Relaxed structures from a DFT study of Zn on Hf's site near the interface of amorphous HfO2 on amorphous InGaZnO4

They can include metastable forms and reference structures, such as a clean host or a free molecule. Learned potentials proposed many of the starting structures, and made any amorphous part.

A periodic cell (Ga20Hf39In20O160Zn21, charge +2), relaxed in r2SCAN:
260
Lattice="11 0 0 0 11 0 0 0 26.3517" pbc="T T T"
O 6.116 8.367 0.183
O 5.401 0.063 0.265
In 1.806 9.247 0.256
O 4.459 5.681 0.423
Ga 0.875 4.396 0.708
O 3.539 8.243 0.658
In 9.458 2.24 0.865
O 10.35 5.6 0.866
Zn 5.204 1.996 0.982
O 0.277 7.918 1.138
O 7.625 9.902 1.6
In 1.769 1.063 1.709
Zn 6.99 7.493 1.71
O 7.214 5.452 1.781
In 4.935 9.599 1.765
In 9.728 9.557 1.891
O 0.802 10.228 1.886
O 0.872 2.966 2.02
O 1.889 5.437 1.953
O 3.618 2.126 2.091
O 6.732 2.452 2.099
Zn 7.312 0.652 2.231
In 3.719 6.579 2.218
Ga 9.05 5.552 2.27
O 8.809 7.501 2.317
Ga 0.743 6.818 2.542
O 9.275 0.939 2.672
O 9.271 3.701 2.666
O 3.272 10.489 2.684
O 5.375 7.79 2.834
Zn 2.924 3.751 2.851
Zn 6.239 4.129 2.919
O 2.089 7.871 3.15
O 4.531 4.813 3.436
O 5.838 10.943 3.418
Ga 1.776 9.681 3.546
Zn 4.134 0.968 3.666
O 10.505 5.977 3.655
In 0.142 3.883 3.811
Zn 8.358 2.486 3.977
O 10.267 9.308 3.951
O 1.269 0.627 4.076
In 10.243 0.341 4.615
O 2.023 4.004 4.583
O 7.693 6.012 4.568
In 9.122 7.629 4.562
In 5.804 7.19 4.802
Ga 6.83 10.396 4.855
O 6.817 3.263 4.951
O 3.706 6.779 4.955
O 7.282 8.672 4.996
O 10.188 2.652 5.192
O 8.199 0.661 5.254
O 3.764 1.773 5.367
O 2.226 9.506 5.389
In 3.682 4.759 5.549
Ga 7.283 4.794 5.883
Zn 5.469 2.136 6.037
In 2.062 0.636 6.091
Ga 3.017 8.008 6.087
O 5.655 5.553 6.334
O 5.975 0.077 6.354
O 9.899 7.528 6.518
O 0.019 10.713 6.511
O 4.772 8.436 6.739
Zn 0.383 8.784 6.825
Ga 10.626 3.064 6.954
Ga 7.747 0.951 7.107
O 1.816 7.45 7.348
O 0.072 4.777 7.429
O 8.346 4.861 7.393
Ga 4.877 10.112 7.49
O 1 1.932 7.593
O 3.283 4.512 7.588
Ga 9.746 6.095 7.61
O 6.469 2.241 7.697
Zn 5.555 6.916 7.748
O 3.16 10.746 7.733
O 9.197 2.153 7.771
Zn 1.745 5.629 8.067
O 8.472 10.57 8.082
In 10.413 0.386 8.448
O 7.205 7.239 8.699
In 7.8 3.453 8.934
O 0.586 9.52 8.856
O 5.75 10.396 9.074
Zn 2.004 2.28 9.164
Ga 4.185 4.524 9.275
O 4.519 6.427 9.3
In 7.581 9.159 9.27
Ga 2.362 10.004 9.258
Zn 5.495 1.406 9.432
O 10.246 6.671 9.351
O 3.923 2.663 9.548
O 6.093 4.451 10.025
O 3.626 8.891 9.98
O 2.378 5.414 10.11
Ga 10.89 8.326 10.101
O 2.121 0.465 10.296
O 7.169 1.932 10.284
O 10.095 0.927 10.411
O 8.985 3.966 10.616
In 6.333 6.567 10.568
Ga 3.141 7.14 10.555
O 9.266 9.03 10.627
Ga 9.61 5.69 10.798
O 1.339 2.768 10.944
Ga 4.929 9.847 11.018
O 1.387 7.908 11.106
O 6.474 8.751 11.105
O 5.03 0.677 11.281
In 8.327 0.646 11.383
Zn 0.627 0.573 11.581
In 3.352 1.845 11.576
Ga 1.686 4.425 11.637
Zn 6.77 3.343 11.709
O 8.171 6.437 11.65
O 10.978 5.212 11.924
O 4.538 6.773 11.924
O 3.484 3.932 12.125
In 9.857 3.236 12.471
In 8.586 8.447 12.582
O 0.23 9.934 12.598
O 4.256 9.486 12.741
O 7.917 2.169 12.904
Ga 4.458 5.218 12.895
Ga 1.024 8.316 12.985
O 8.098 10.506 13.06
O 10.748 1.539 13.195
O 6.19 4.541 13.153
O 2.615 0.997 13.322
O 10.369 7.464 13.39
Zn 5.49 8.229 13.376
O 1.989 6.668 13.463
O 1.149 3.897 13.592
Zn 7.752 5.806 13.731
O 7.183 7.64 13.858
O 9.365 4.602 14.014
Zn 10.221 10.721 13.986
Zn 3.257 10.304 14.135
Hf 0.207 5.706 14.153
Hf 1.391 2.101 14.463
Hf 7.423 0.996 14.652
O 4.239 5.487 14.723
O 1.844 8.846 14.724
O 5.645 2.266 15.059
O 4.698 8.202 15.222
Hf 2.978 7.1 15.258
Hf 5.677 4.241 15.396
O 8.951 10.911 15.454
O 0.634 0.315 15.554
O 7.331 5.243 15.713
O 6.064 10.841 15.696
O 8.414 2.377 15.777
O 2.854 2.606 15.819
O 0.071 2.807 15.937
O 1.639 5.624 15.864
O 10.197 6.029 15.938
O 3.327 10.71 16.044
Hf 9.176 4.287 16.221
Hf 4.479 1.265 16.482
Hf 9.993 1.174 16.654
Hf 5.82 9.037 16.685
Hf 1.292 9.722 16.69
O 7.527 8.12 16.911
O 2.408 7.853 17.109
O 10.799 8.269 17.168
O 5.353 4.291 17.324
Hf 1.731 3.367 17.44
Hf 0.596 6.413 17.479
O 10.849 4.342 17.68
O 5.076 7.4 17.837
O 10.393 10.6 17.902
O 5.797 1.482 18
O 8.286 4.632 17.993
Hf 6.742 6.1 18.133
Hf 9.025 8.79 18.147
O 3.422 2.295 18.235
O 2.195 10.245 18.345
O 9.296 1.99 18.388
O 5.064 9.92 18.438
O 0.989 1.943 18.574
O 2.088 5.128 18.571
O 7.918 10.419 18.643
Hf 3.564 8.476 18.936
Hf 5.151 3.244 19.121
O 8.094 7.203 19.188
Hf 9.796 3.811 19.351
O 10.572 6.111 19.366
Hf 2.485 0.872 19.631
O 1.665 7.714 19.595
Hf 6.219 0.278 19.679
Hf 9.543 0.431 19.73
O 5.807 5.301 19.678
O 6.778 2.509 20.109
O 9.957 8.886 20.052
O 4.482 1.292 20.33
Hf 1.365 5.704 20.4
O 0.412 0.154 20.635
O 8.609 4.818 20.589
O 4.217 7.581 20.616
O 2.925 9.906 20.569
O 0.413 3.982 20.722
O 4.076 3.862 20.752
O 9.569 2.23 20.871
Hf 9.236 6.782 20.909
Hf 0.904 9.075 20.883
O 7.931 0.201 21.012
O 5.783 9.889 21.309
O 2.2 1.962 21.365
Hf 4.663 5.722 21.568
Hf 7.51 3.484 21.69
O 0.162 7.124 21.749
Hf 0.317 2.162 21.936
O 7.798 7.905 21.855
O 2.525 5.976 22.004
Hf 4.059 9.185 22.23
Hf 4.055 2.354 22.268
O 6.515 5.179 22.257
O 9.627 9.726 22.536
Hf 7.438 9.839 22.458
O 2.026 8.736 22.586
O 4.041 0.215 22.798
O 6.079 2.42 22.817
O 8.995 5.753 22.863
O 5.097 7.396 23.047
O 4.125 4.309 23.185
O 8.582 2.958 23.352
O 0.554 0.86 23.538
O 0.345 3.436 23.502
Hf 7.263 6.701 23.518
Hf 1.5 7.004 23.488
O 9.242 10.559 23.549
O 6.482 0.143 24.211
O 3.221 2.105 24.235
O 7.29 8.68 24.219
Hf 9.661 4.456 24.394
O 4.058 9.281 24.474
Hf 7.138 2.156 24.633
O 0.09 6.028 24.61
O 2.984 6.393 24.708
Hf 4.207 0.26 24.8
O 5.901 5.812 24.851
O 0.649 8.582 24.924
Zn 10.724 10.505 24.922
Hf 1.204 2.12 24.961
Hf 4.001 4.382 25.153
O 8.49 6.305 25.274
Hf 4.633 7.436 25.303
O 5.451 2.88 25.598
O 8.177 3.643 25.732
Hf 7.322 9.982 25.836
O 10.721 3.398 25.906
Hf 10.171 7.296 25.902
O 2.535 0.247 26.032
O 8.121 0.97 26.037
O 2.258 3.758 25.965
O 9.318 9.258 26.057
O 0.067 0.959 26.294
Zn 6.987 5.094 26.279

A periodic cell (Ga20Hf39In20O160Zn21, charge +4), relaxed in r2SCAN:
260
Lattice="11 0 0 0 11 0 0 0 26.3517" pbc="T T T"
O 7.881 0.968 0.137
In 1.648 9.312 0.143
O 6.054 8.436 0.151
O 4.418 5.709 0.431
O 4.99 0.214 0.469
O 3.418 8.284 0.627
Ga 0.874 4.306 0.712
O 10.336 5.521 0.824
Zn 5.155 2.118 1.02
In 9.417 2.285 0.966
O 0.207 7.904 1.153
O 7.592 9.799 1.613
O 7.176 5.456 1.717
Zn 6.969 7.546 1.668
In 9.717 9.496 1.84
In 4.791 9.586 1.773
O 0.721 10.311 1.784
In 1.862 1.056 1.925
O 0.717 2.849 2.006
O 1.859 5.37 1.962
Zn 7.234 0.626 2.052
O 3.622 2.192 2.224
Ga 9.016 5.538 2.23
In 3.661 6.614 2.204
O 6.663 2.457 2.269
O 8.756 7.468 2.354
Ga 0.71 6.779 2.52
O 9.194 0.906 2.675
O 9.194 3.703 2.694
O 5.339 7.8 2.802
O 3.196 10.475 2.831
Zn 2.947 3.821 2.925
Zn 6.246 4.216 2.994
O 2.033 7.852 3.137
O 5.859 10.942 3.353
O 4.531 4.893 3.473
O 10.465 5.949 3.625
Ga 1.613 9.627 3.581
Zn 4.199 0.957 3.726
In 0.097 3.861 3.816
O 10.345 9.282 3.908
Zn 8.223 2.451 3.961
O 1.202 0.607 4.082
In 10.176 0.348 4.599
O 1.984 4.031 4.603
O 7.632 6 4.552
In 9.104 7.613 4.552
In 5.761 7.204 4.785
Ga 6.813 10.402 4.829
O 6.749 3.281 5.013
O 3.658 6.816 4.964
O 7.268 8.677 4.962
O 8.154 0.679 5.246
O 10.156 2.643 5.195
O 3.714 1.748 5.398
O 2.071 9.451 5.439
In 3.636 4.813 5.594
Ga 7.239 4.822 5.91
In 2.003 0.619 6.098
Zn 5.404 2.16 6.079
Ga 2.98 8.013 6.135
O 5.945 0.084 6.328
O 5.612 5.594 6.351
O 9.891 7.526 6.496
O 10.944 10.737 6.497
O 4.746 8.456 6.736
Zn 0.373 8.798 6.793
Ga 10.6 3.063 6.949
Ga 7.716 0.96 7.101
O 0.047 4.772 7.44
O 8.317 4.884 7.404
O 1.802 7.443 7.411
Ga 4.857 10.132 7.481
O 0.969 1.927 7.604
O 3.254 4.501 7.619
Ga 9.735 6.102 7.605
O 6.422 2.225 7.731
O 3.134 10.742 7.724
O 9.155 2.167 7.764
Zn 5.531 6.951 7.761
Zn 1.711 5.621 8.104
O 8.438 10.589 8.089
In 10.383 0.399 8.444
O 7.192 7.248 8.701
O 0.567 9.543 8.84
In 7.791 3.463 8.934
O 5.732 10.399 9.076
Zn 2.005 2.282 9.151
Ga 4.176 4.531 9.297
O 4.514 6.435 9.319
O 10.23 6.681 9.348
In 7.586 9.158 9.269
Ga 2.341 10.006 9.255
Zn 5.498 1.421 9.43
O 3.924 2.659 9.552
O 6.085 4.454 10.034
O 3.611 8.901 9.985
O 2.377 5.419 10.125
Ga 10.886 8.336 10.08
O 2.13 0.469 10.299
O 7.16 1.937 10.291
O 10.093 0.967 10.407
O 8.953 3.983 10.632
In 6.338 6.564 10.568
Ga 3.134 7.149 10.554
O 9.268 9.055 10.623
Ga 9.607 5.701 10.799
O 1.36 2.774 10.944
Ga 4.938 9.851 10.962
O 1.381 7.919 11.091
O 6.465 8.746 11.114
O 5.037 0.682 11.264
In 8.331 0.647 11.374
Zn 0.632 0.614 11.566
In 3.357 1.863 11.572
Ga 1.697 4.431 11.647
Zn 6.79 3.37 11.713
O 8.176 6.461 11.661
O 10.976 5.209 11.92
O 4.548 6.814 11.947
O 3.514 3.953 12.107
In 9.855 3.242 12.465
In 8.611 8.464 12.582
O 0.252 9.958 12.574
O 4.335 9.581 12.746
O 7.929 2.177 12.895
Ga 4.47 5.241 12.901
Ga 1.04 8.338 12.971
O 8.08 10.51 13.043
O 10.782 1.564 13.192
O 6.208 4.568 13.16
O 2.648 1.02 13.327
Zn 5.521 8.263 13.332
O 10.386 7.488 13.386
O 2.008 6.7 13.452
O 1.192 3.926 13.584
Zn 7.768 5.824 13.735
O 7.197 7.663 13.868
O 9.38 4.611 14.012
Zn 10.271 10.734 13.976
Hf 0.225 5.724 14.136
Zn 3.264 10.324 14.138
Hf 1.433 2.134 14.463
Hf 7.439 0.995 14.631
O 4.253 5.499 14.732
O 1.874 8.878 14.712
O 5.671 2.273 15.054
Hf 2.999 7.122 15.248
O 4.736 8.222 15.179
Hf 5.694 4.247 15.392
O 8.98 10.906 15.415
O 0.68 0.335 15.528
O 8.438 2.379 15.749
O 7.354 5.251 15.723
O 6.097 10.852 15.71
O 2.892 2.621 15.832
O 1.657 5.65 15.831
O 0.098 2.819 15.927
O 10.209 6.035 15.921
O 3.381 10.719 16.045
Hf 9.203 4.285 16.202
Hf 4.521 1.275 16.488
Hf 10.02 1.173 16.598
Hf 5.842 9.045 16.684
Hf 1.316 9.748 16.7
O 7.531 8.096 16.91
O 2.414 7.87 17.109
O 10.817 8.285 17.129
O 5.401 4.278 17.327
Hf 0.614 6.435 17.438
Hf 1.793 3.393 17.457
O 10.896 4.352 17.652
O 5.066 7.407 17.794
O 10.487 10.619 17.855
O 5.844 1.45 18.027
O 8.318 4.633 17.993
Hf 6.773 6.114 18.105
Hf 9.057 8.782 18.132
O 3.494 2.292 18.246
O 9.363 2.005 18.339
O 2.288 10.274 18.325
O 2.132 5.174 18.546
O 5.142 9.886 18.485
O 1.059 2.018 18.642
O 7.989 10.431 18.582
Hf 3.545 8.507 18.963
Hf 5.24 3.227 19.13
O 8.126 7.202 19.172
Hf 9.845 3.807 19.312
O 10.599 6.134 19.304
Hf 2.562 0.857 19.647
Hf 6.312 0.225 19.739
Hf 9.649 0.443 19.673
O 5.847 5.323 19.665
O 1.667 7.795 19.663
O 9.986 8.902 20.021
O 6.846 2.488 20.157
O 4.568 1.241 20.35
Hf 1.419 5.795 20.368
O 0.523 0.203 20.566
O 8.628 4.799 20.567
O 4.277 7.59 20.605
O 2.984 9.925 20.602
O 0.449 4.051 20.696
O 9.638 2.252 20.828
O 4.199 3.81 20.765
O 8.076 0.182 20.944
Hf 9.304 6.736 20.867
Hf 0.858 9.152 21.042
O 2.311 2.008 21.358
O 5.977 9.88 21.414
Hf 4.698 5.705 21.548
Hf 7.589 3.446 21.745
Hf 0.414 2.265 21.826
O 0.186 7.053 21.754
O 7.943 7.812 21.868
O 2.599 5.916 21.957
Hf 4.17 9.174 22.225
Hf 4.155 2.312 22.292
O 6.539 5.123 22.282
Hf 7.862 9.761 22.394
O 10.013 9.708 22.531
O 2.108 8.654 22.583
O 4.103 0.2 22.819
O 8.998 5.578 22.806
O 6.178 2.349 22.899
O 5.106 7.333 23.045
O 4.19 4.258 23.186
O 0.783 0.784 23.318
O 8.654 2.881 23.383
O 0.364 3.337 23.507
Hf 7.255 6.668 23.51
Hf 1.523 6.925 23.484
O 8.331 0.077 24.037
Zn 10.275 10.811 24.025
O 7.211 8.694 24.116
O 3.262 2.091 24.252
Hf 9.686 4.367 24.431
O 3.961 9.239 24.471
O 0.125 5.859 24.56
O 6.097 0.267 24.738
Hf 7.228 2.025 24.67
O 3.014 6.281 24.684
Hf 4.051 0.213 24.859
Hf 1.192 2.005 24.944
O 5.911 5.844 24.891
O 0.741 8.31 24.908
Hf 3.963 4.359 25.144
O 8.545 6.229 25.133
Hf 4.59 7.428 25.302
O 10.67 0.708 25.616
O 5.563 3.083 25.718
O 8.227 3.552 25.78
Hf 10.226 7.221 25.84
Hf 7.41 9.911 25.78
O 10.749 3.223 25.948
O 2.249 3.656 25.98
O 2.292 0.39 26.068
O 9.235 9.032 26.051
Zn 6.809 4.847 26.288

A periodic cell (Ga20Hf39In20O160Zn21), relaxed in r2SCAN:
260
Lattice="11 0 0 0 11 0 0 0 26.3517" pbc="T T T"
O 6.093 8.411 0.203
In 1.778 9.292 0.222
O 5.333 0.096 0.337
O 4.458 5.719 0.425
O 3.509 8.274 0.648
Ga 0.88 4.384 0.694
In 9.508 2.21 0.855
O 10.364 5.608 0.861
Zn 5.202 2.017 0.989
O 0.271 7.933 1.129
O 7.656 9.879 1.569
Zn 6.997 7.542 1.704
In 1.806 1.06 1.762
O 7.213 5.484 1.759
In 4.902 9.611 1.773
O 1.885 5.425 1.946
In 9.735 9.549 1.86
O 0.796 10.245 1.883
O 0.844 2.941 2.006
Zn 7.296 0.65 2.122
O 3.626 2.15 2.132
O 6.686 2.467 2.198
In 3.701 6.613 2.187
Ga 9.046 5.562 2.255
O 8.813 7.504 2.343
Ga 0.729 6.81 2.518
O 9.263 3.717 2.65
O 9.263 0.966 2.674
O 3.25 10.488 2.747
O 5.363 7.8 2.838
Zn 2.921 3.78 2.854
Zn 6.207 4.195 2.88
O 2.07 7.86 3.154
O 4.515 4.859 3.44
O 5.843 10.933 3.4
Ga 1.723 9.665 3.556
Zn 4.17 0.973 3.682
O 10.506 5.975 3.652
In 0.121 3.876 3.8
Zn 8.242 2.482 3.857
O 10.291 9.329 3.943
O 1.258 0.637 4.083
In 9.126 7.646 4.549
In 10.221 0.385 4.594
O 2.009 4.017 4.579
O 7.688 6.026 4.572
In 5.798 7.199 4.794
Ga 6.834 10.409 4.834
O 6.806 3.276 4.971
O 3.696 6.794 4.98
O 7.284 8.684 5.002
O 8.19 0.677 5.245
O 10.2 2.659 5.198
O 3.755 1.781 5.379
O 2.136 9.475 5.419
In 3.673 4.772 5.546
Ga 7.284 4.803 5.881
Zn 5.465 2.158 6.035
In 2.042 0.651 6.087
Ga 3.009 8.014 6.114
O 5.97 0.1 6.331
O 5.654 5.567 6.335
O 9.921 7.543 6.501
O 10.994 10.753 6.504
O 4.767 8.462 6.73
Zn 0.399 8.818 6.784
Ga 10.637 3.074 6.947
Ga 7.75 0.976 7.09
O 0.08 4.788 7.43
O 8.351 4.888 7.391
O 1.822 7.46 7.39
Ga 4.879 10.142 7.474
O 1.008 1.947 7.604
O 3.281 4.506 7.583
Ga 9.761 6.111 7.595
O 6.48 2.262 7.687
Zn 5.558 6.941 7.734
O 3.15 10.747 7.715
O 9.205 2.173 7.772
Zn 1.752 5.632 8.078
O 8.467 10.597 8.079
In 10.409 0.404 8.446
O 7.201 7.266 8.691
O 0.591 9.542 8.847
In 7.804 3.467 8.925
O 5.748 10.415 9.05
Zn 2.017 2.289 9.172
Ga 4.197 4.531 9.262
O 4.513 6.438 9.271
O 10.252 6.681 9.341
In 7.56 9.191 9.264
Ga 2.373 10.007 9.252
Zn 5.5 1.399 9.442
O 3.932 2.676 9.555
O 6.1 4.471 10.013
O 3.635 8.901 9.985
O 2.392 5.406 10.115
Ga 10.892 8.341 10.082
O 2.139 0.47 10.291
O 7.18 1.952 10.278
O 10.1 0.93 10.415
Ga 3.149 7.143 10.546
O 9.008 3.972 10.601
In 6.331 6.59 10.558
O 9.266 9.038 10.613
Ga 9.623 5.696 10.788
O 1.336 2.767 10.951
O 1.387 7.907 11.087
O 6.478 8.773 11.095
Ga 4.911 9.849 11.084
O 5.049 0.675 11.306
In 8.321 0.65 11.373
Zn 0.642 0.583 11.577
In 3.376 1.837 11.579
Ga 1.697 4.421 11.643
O 8.176 6.438 11.63
Zn 6.775 3.34 11.7
O 10.99 5.218 11.916
O 4.543 6.742 11.89
O 3.481 3.914 12.153
In 9.874 3.234 12.456
In 8.578 8.444 12.563
O 0.248 9.935 12.585
O 4.202 9.408 12.754
O 7.929 2.167 12.9
Ga 4.471 5.211 12.885
Ga 1.037 8.313 12.971
O 8.101 10.505 13.048
O 6.198 4.528 13.145
O 10.754 1.537 13.196
O 2.611 0.994 13.317
O 1.996 6.663 13.446
O 10.375 7.468 13.38
Zn 5.493 8.227 13.432
O 1.141 3.893 13.595
Zn 7.76 5.797 13.728
O 7.198 7.627 13.848
O 9.374 4.598 14.002
Zn 10.233 10.714 13.973
Hf 0.212 5.71 14.147
Zn 3.268 10.301 14.137
Hf 1.398 2.095 14.465
Hf 7.429 0.986 14.642
O 4.256 5.495 14.714
O 1.837 8.835 14.726
O 5.652 2.256 15.053
Hf 2.986 7.106 15.25
O 4.702 8.199 15.28
Hf 5.678 4.232 15.398
O 8.959 10.898 15.437
O 0.64 0.307 15.545
O 7.34 5.217 15.702
O 6.076 10.825 15.687
O 8.419 2.362 15.771
O 2.861 2.607 15.818
O 1.647 5.628 15.85
O 0.07 2.792 15.938
O 10.205 6.013 15.936
O 3.323 10.721 16.04
Hf 9.191 4.268 16.216
Hf 4.496 1.256 16.489
Hf 9.995 1.154 16.65
Hf 5.861 9.023 16.705
Hf 1.294 9.714 16.692
O 7.562 8.084 16.906
O 2.424 7.84 17.104
O 10.813 8.247 17.166
O 5.356 4.257 17.322
Hf 1.74 3.345 17.448
Hf 0.613 6.399 17.481
O 10.86 4.326 17.683
O 5.118 7.377 17.854
O 10.419 10.574 17.878
O 5.811 1.457 18.002
O 8.298 4.601 17.982
O 3.433 2.274 18.234
Hf 6.761 6.076 18.15
Hf 9.039 8.76 18.155
O 2.201 10.23 18.341
O 9.302 1.953 18.384
O 5.079 9.9 18.433
O 0.998 1.924 18.574
O 2.1 5.109 18.567
O 7.927 10.387 18.602
Hf 3.592 8.451 18.926
Hf 5.17 3.207 19.133
O 8.108 7.185 19.201
Hf 9.804 3.767 19.35
O 10.582 6.115 19.358
Hf 2.506 0.851 19.638
O 1.682 7.69 19.567
Hf 6.25 0.242 19.703
Hf 9.577 0.378 19.735
O 5.833 5.261 19.68
O 6.799 2.477 20.122
O 9.966 8.934 20.065
O 4.5 1.274 20.327
Hf 1.367 5.688 20.397
O 2.962 9.883 20.546
O 0.458 0.129 20.628
O 8.624 4.787 20.576
O 4.225 7.547 20.589
O 0.415 3.97 20.713
O 4.093 3.838 20.757
O 9.604 2.185 20.859
Hf 9.248 6.752 20.93
Hf 0.939 9.053 20.852
O 7.974 0.139 20.982
O 5.807 9.881 21.309
O 2.214 1.96 21.354
Hf 4.655 5.713 21.578
Hf 7.505 3.489 21.701
O 0.172 7.127 21.734
Hf 0.332 2.129 21.94
O 7.859 7.902 21.873
O 2.523 5.957 21.995
Hf 4.09 9.188 22.221
Hf 4.061 2.338 22.285
O 6.517 5.183 22.257
Hf 7.512 9.824 22.5
O 2.039 8.726 22.554
O 4.027 0.205 22.791
O 6.081 2.422 22.823
O 9.005 5.73 22.852
O 5.052 7.366 23.018
O 9.541 9.796 23.039
O 4.124 4.301 23.194
O 8.575 2.963 23.344
O 0.579 0.825 23.516
O 0.348 3.398 23.499
Hf 7.27 6.7 23.509
Hf 1.524 7.004 23.495
O 8.767 10.817 23.865
O 3.236 2.086 24.244
O 7.083 8.661 24.21
O 6.323 0.22 24.336
Hf 9.68 4.438 24.37
O 4.013 9.276 24.467
O 0.11 6.003 24.583
Hf 7.126 2.171 24.653
O 3.002 6.394 24.709
Zn 10.645 10.452 24.724
Hf 4.204 0.251 24.799
O 5.907 5.83 24.845
O 0.691 8.54 24.905
Hf 1.202 2.056 24.984
Hf 3.997 4.417 25.164
O 8.499 6.328 25.254
Hf 4.665 7.468 25.293
O 5.48 2.964 25.637
O 8.207 3.657 25.718
Hf 7.356 9.999 25.806
O 10.741 3.382 25.9
Hf 10.19 7.293 25.871
O 2.269 3.736 25.969
O 9.312 9.196 26.023
O 2.504 0.306 26.065
O 10.991 0.895 26.215
O 8.002 1.026 26.171
Zn 7.005 5.097 26.257
